DFT results

amorphous SiO2 surface with an OH density of 4.1 nm⁻², reaction O-H* + O-VO(OiPr)2* → (O)2VO(OiPr)* + iPrOH (later ligand exchange; following O-H* + VO(OiPr)3 → O-VO(OiPr)2* + iPrOH; the grafted V is bonded to one O of the surface), 1.45 nm² supercell
functional: RPBE//r2SCAN+rVV10
remark: r2SCAN+rVV10 missed its lab check on barriers; one patch of a glass that a learned potential made
forward reaction barrier, Ea,fwd: 0.95 eV
reverse barrier height with respect to the products in their adsorbed state: 0.18 eV
max(Ej − Ei) over all states i and later states j of the reaction path, including the desorbed state: 0.95 eV